DFT results

barium bismuth oxide (Ba2BiO) in I4/m, No. 87; DFT-PBE; net magnetic moment 0.00 μB per atom
Na-Ca compound NaCa7 in Fm-3m, No. 225; DFT (r2SCAN); net magnetic moment 0.00 μB per atom
FeSnF6 in P-1; r2SCAN+U; formation energy -2.68 eV per atom
NaCl-type SrO; HSEsol; calculated least direct gap 4.75 eV; density 5.18 g/cm³; energy above competing phases -803 meV/atom [experiment: smallest direct gap = 5.79 eV (NaCl type, single crystal, 2 K, direct gap at X point), density = 5.05 g/cm³ (cubic)]